DFT-PBEsol gives tetragonal AgGaSiSe₄ in I4̄ a V/N of 24.6 Å³/atom.